Calculated properties

| formula | space group | case | theory | result | observed |
|---|---|---|---|---|---|
| AsIO5 | C2/c | - | HSE06 | magnetic moment per atom 0.00 μB/atom | - |
| TaNiAs | Pnma | - | r2SCAN+rVV10 | magnetic moment per atom 0.00 μB/atom | - |
| ZnGaAsS | R3m | - | G0W0 from r2SCAN (with r2SCAN's spin-orbit coupling added) | computed lowest direct energy gap at the G0W0 level including spin–orbit interaction 2.13 eV; computed difference between the direct and fundamental band gaps (G0W0+SOC) 0.00 eV | - |
| TeSe | P1 | - | HSE06 | computed VBM–CBM gap 0.70 eV | Se0.5Te0.5 (alloy, P3121): optical gap = 0.75 eV (approximate, nominal composition, optical absorption) |
| Pb3(BO3)2 | P-1 | - | r2SCAN with independent particles and HSE06's gap, at 589 nm | Δn at 589 nm (for hν < direct E_g) 0.224; real part of the refractive index at 589 nm (provided the direct gap exceeds the photon energy) 2.14 | - |
| hexagonal V2N | - | - | r2SCAN | line resistivity at 8 nm linewidth and 300 K (square cross-section, r2SCAN with any spin-orbit coupling correction) 39.9 μΩ cm; Drude transport lifetime τ_tr at room temperature 10.54 fs; Ziman resistivity ρ_e-ph at T = 77 K (r²SCAN plus SOC correction, if any) 3.31 μΩ cm; r2SCAN plasma frequency 3.54 eV; (1/ρ)(dρ/dT) of the phonon-limited resistivity at room temperature in r2SCAN with any SOC correction 0.409 % per K; maximum-to-minimum directional resistivity ratio from r2SCAN with any spin-orbit coupling correction 1.37 | - |
| ThRu2Al10 | Cmcm | - | r2SCAN | rms Fermi velocity 4.02 10⁵ m/s; intraband plasma frequency for a-axis polarisation 1.88 eV; ħω_p,b 2.29 eV; ω_p (E ∥ c) 2.34 eV | - |
| CaMg(AsO4)F | C2/c | - | r2SCAN | magnetic moment per atom 0.00 μB/atom | - |
| Li2CdGeO4 | Pmn21 | - | r2SCAN | mass density 4.70 g/cm3; E_hull (compound itself excluded from the hull) -23 meV per atom; E_coh 4.37 eV per atom | - |
| Mn2Pd5Zn | Pbam | (041) slab | r2SCAN | surface formation energy 1.55 J/m2 | - |
| HgSb2 | P-3m1 | - | HSE06 with spin-orbit coupling | bandgap calculated using HSE06 with SOC 0.00 eV | - |
| Sr2Ca2As2O | I4/mmm | - | HSE06 | computed smallest valence-to-conduction band separation at the same k-point 1.77 eV | - |